orthorhombic antipolar Hf0.5Zr0.5O2 (space group No. 61, Pbca) containing calcium on 3.12% of its cation sites and charge-balancing oxygen vacancies on 1.56% of its O sites, in-plane lattice fixed to the polar phase's (001) plane at +2% biaxial strain, most stable orientation of this phase, one Zr16Hf15CaO63 special quasirandom structure by r2SCAN+rVV10 (remark: not checked against measurements) → pseudocubic short-axis length 4.947 Å, intermediate pseudocubic lattice constant 5.146 Å, longest pseudocubic lattice parameter 5.358 Å
Ge in place of one Mo atom 2.1 Å below the Mo(110) surface by rev-vdW-DF2 (remark: run without spin, though it may be magnetic) → signed vertical distance of Ge above the clean slab's top atoms -2.15 Å, off-site relaxation distance of germanium 0.03 Å, shortest d(Ge–Mo) 2.70 Å, QTAIM charge of Ge -0.40 e, greatest distance moved by a host atom 0.07 Å
the gas-phase dissociative electron attachment e⁻ + WF2Cl3 → WF2Cl2 + Cl⁻ by B2GP-PLYP-D3(BJ)//ωB97X-D3(BJ) (remark: not checked against measurements) → reaction threshold energy from thermochemistry at 0 K -0.08 eV
AlTi (P4/mmm, #123), C(i) migration by DFT-r2SCAN (remark: not checked against measurements; run without spin, though r2SCAN would give the crystal moments; reaching this path from the most stable site may cost more) → 3D migration energy barrier E_m without zero-point correction 2.69 eV, migration energy for three-dimensional diffusion including zero-point energy 2.65 eV
the reaction Ir(CH2CHCH2)3(g) + AlH(CH3)2(g) → IrAl(s) + 11/2 C2H4(g) by RPBE//rev-vdW-DF2 (remark: this method missed its lab check, putting depositions too far uphill) → electronic energy of reaction -2.07 eV, ΔG_rxn (200 °C, each gas at 1 bar) -4.56 eV, ΔG_rxn (300 °C, each gas at 1 bar) -5.06 eV, ΔG_rxn (400 °C, each gas at 1 bar) -5.55 eV
a-InGaZnO (In:Ga:Zn = 2:2:1) with one O atom replaced by Cl, site average by HISS (remark: a learned potential made the glass; not checked against measurements; some of its traps are shallow in r2SCAN, and may ionise in a larger cell) → charge-state transition level (-/+) under the CBM -0.30 eV
gaseous RhO(OH), name: hydroxooxorhodium by ωB97M-V without VV10//ωB97X-D3(BJ) → magnitude of the dipole moment 1.87 D
amorphous InGaZnO4 of low density (5.24 g/cm³), O atom (bonded to 1 In, 1 Ga and 2 Zn; 3.12 Å from the defect) at interstitial H (charge +1; as a hydroxyl; nearest metals Ga at 2.4 Å, Zn at 2.5 Å, Ga at 2.7 Å, Ga at 3.4 Å and Zn at 3.5 Å) by DFT-r2SCAN (remark: such values missed their lab check; a learned potential made the glass; the sign means little, as η is near 1) → ¹⁷O quadrupole coupling constant (C_Q) 1.62 MHz, electric field gradient asymmetry parameter 0.90
Ni2LiSi (Fm-3m, #225), r2SCAN-relaxed structure by DFT-r2SCAN → G/A (ballistic) across (001) 1.14 ×10¹⁵ S/m², G/A (ballistic) across (110) 1.19 ×10¹⁵ S/m², G/A (ballistic) across (111) 1.23 ×10¹⁵ S/m²
layered hexagonal Al0.83Sc0.17N alloyed with Lu (4.17% of the cation sublattice), flat layers imposed, zero stress, one Al38Sc8Lu2N48 special quasirandom structure (SQS) by r2SCAN+rVV10 → effective coordination number (ECN) of N 4.5, mean N bond length 1.990 Å
O at the (11-24)[1-100] symmetric tilt grain boundary in hcp Ru, most stable interstitial site, one solute atom per 0.65 nm² by DFT-r2SCAN (remark: this method missed its lab check) → E_seg vs. interstitial solute in bulk Ru (E_seg < 0: segregation favored) -1.96 eV
CH3C(CH3)O adsorbed on Al-terminated Al3Ti(110) by optB88-vdW//rev-vdW-DF2 (remark: the same calculation in rev-vdW-DF2 missed its lab check) → chemisorption or physisorption energy (negative if bound) -1.33 eV, energy of formation from CH4(g), H2O(g) and H2(g) 1.48 eV
m-HfO2, substitutional Cr impurity at the Hf site, charge 0, spin 1, about C1 symmetry, nucleus: O with 3 Hf at 2.06 to 2.12 Å, 2.76 Å from the atom with the most spin by r2SCAN on HSE06 geometries → C_Q(¹⁷O) 2.01 MHz, spin-up minus spin-down electron count in the atom's Voronoi cell 0.011 electrons
V–O bond cleavage in VO(OH)2-OVO(OH)2 (a cluster model of V2O5) by F⁻ in aqueous solution, 3 additional explicit water molecules, 1 M etchant, pathway in which the metal first binds the incoming group by PBE0-D3(BJ)/SMD//B3LYP-D4 (remark: this method missed its lab check; the metal has fewer neighbors than in many solids, so may react far more easily than its film; the metal may hold too few waters; ωB97M-V's barriers on metals are below measured ones; forms with a further bridge, which can be much lower, were left out) → Gibbs free energy barrier at 25 °C (largest rise from the reactants or any preceding minimum) 46.9 kJ mol⁻¹, lg(k/s⁻¹) per bond from Eyring theory at 25 °C and c(etchant) = 1 mol/L 4.6
Ti(OtBu)4 adsorbed on bare C54-TiSi2(001), molecular adsorbate, areal density 0.64 nm⁻² by r2SCAN+rVV10 (remark: not checked against measurements; partly dissociated, with a bond stretched by over 18%; the thin slab distorts; the surface is metastable, as it has a lower form) → E_slab+ads − E_slab − E_ads,free -3.12 eV
reaction TaCp(CO)4* → Ta(CO)4* + (Cp)* on Al-terminated Al3Ta(110) by r2SCAN+rVV10//rev-vdW-DF2 (remark: this method puts whole depositions too far uphill) → energy change of the surface reaction, each species adsorbed on its own -1.06 eV
aqueous oxidation of the Ge-Ge bond of Ge(SiH3)2(OH)-GeH3 (a cluster model of SiGe) by peracetic acid, one-step oxidation pathway at c_etchant = 1 M, model with 3 additional explicit H₂O by LC-ωPBE-D3(BJ)/SMD//B3LYP-D4 (remark: this method missed its lab check) → relative Gibbs energy of the pre-reactive complex (25 °C, separated reactants as zero) 16.7 kJ mol⁻¹, Gibbs energy of the transition state relative to the separated reactants (3 Ge-O bonds form, Ge-Ge breaks and O-O breaks, 25 °C) 158.4 kJ/mol, ΔG(separated reactants → product complex) at 25 °C -352.4 kJ mol⁻¹
AlFI2 adsorbate on the Al/Rh-terminated RhAl(110) facet by r2SCAN+rVV10//rev-vdW-DF2 (remark: the same calculation in rev-vdW-DF2 missed its lab check on binding energies; a bond is so stretched that an adsorbate may be little more than its pieces; some starts fell apart, so it may be short-lived) → ΔG_ads (harmonic approximation, 200 °C, 10 Pa) -2.16 eV, ΔG_ads (harmonic approximation, 300 °C, 10 Pa) -1.90 eV, ΔG_ads (harmonic approximation, 400 °C, 10 Pa) -1.65 eV
wurtzite GaN (P63mc), Na on Ga's site, charge +1, spin 3/2, about C3v symmetry, nucleus: Ga with 4 N at 1.92 to 1.96 Å, 1.96 Å from the atom with the most spin, mean of 3 alike by DD-PBE0 on HSE06 geometries → C_Q(⁶⁹Ga) 14.6 MHz, spin-up minus spin-down electron count in the atom's Voronoi cell -0.003 electrons
Ga3Co (P42/mnm, #136), r2SCAN-relaxed structure by r2SCAN + SOC + Boltzmann transport with a constant relaxation time (remark: the same calculation in r2SCAN missed its lab check on Hall coefficients for a constant mean free path; the mean Hall coefficient's sign depends on the scattering that is assumed) → ordinary Hall coefficient R_0 at 295 K in a weak field parallel to a (negative for electron-like carriers) 0.574 ×10⁻¹⁰ m³/C, R_H (ordinary, B → 0, B ∥ c, T = 295 K, negative if electron-like) -12.6 ×10⁻¹⁰ m³/C, low-field ordinary Hall constant at 295 K, averaged over field directions (positive if hole-like) -3.81 ×10⁻¹⁰ m³/C
4H-SiC (P63mc), interstitial Fe, 4H polytype, charge 0, spin 1, about C3v symmetry, nucleus: C with 4 Si at 1.81 to 1.96 Å and 1 Fe at 2.05 Å, 2.05 Å from the atom with the most spin, mean of 3 alike by DFT-HSE06 → A(¹³C) principal value (smallest in magnitude) 1.77 MHz, A(¹³C) principal value (second largest in magnitude) -2.04 MHz, principal ¹³C hyperfine coupling constant of largest magnitude -4.16 MHz, core polarisation term of the ¹³C isotropic HFCC -0.58 MHz
amorphous multicomponent oxide with In, Ga and Zn cations in a mole ratio of 3:1:2, O atom (bonded to 3 In and 1 Zn; 2.78 Å from the defect) at interstitial H (charge -1; as a hydroxyl; nearest metals In at 2.3 Å, In at 2.4 Å, In at 2.4 Å, In at 2.8 Å and In at 2.9 Å) by DFT-r2SCAN (remark: such values missed their lab check; a learned potential made the glass; it may ionize in a larger cell; metals trap two of the electrons, and in HSE06 such forms are almost never as stable as charge +1) → ¹⁷O quadrupole coupling constant (C_Q) -2.46 MHz, electric field gradient asymmetry parameter 0.63
amorphous multicomponent oxide with In, Ga and Zn cations in a mole ratio of 10:1:1, O atom (bonded to 3 In and 1 Ga; 3.54 Å from the defect) at an O vacancy holding two H (charge +2; as one H on metal and a hydroxyl; the missing O was bonded to 4 In; nearest metals In at 2.1 Å, In at 2.2 Å, In at 2.3 Å, In at 2.3 Å and In at 3.4 Å) by LAK on r2SCAN geometries (remark: such values missed their lab check; a learned potential made the glass) → ¹⁷O quadrupole coupling constant (C_Q) 2.41 MHz
Rh (Fm-3m, #225), Os_Rh at the 1/2⟨110⟩ edge dislocation, 1/2⟨110⟩(111) slip system, dislocation line along ⟨112⟩, one defect every 9.3 Å along the dislocation by DFT-PBEsol (remark: the same calculation in r2SCAN missed its lab check in other metals) → segregation energy to the dislocation, sign chosen so that positive means attraction 0.03 eV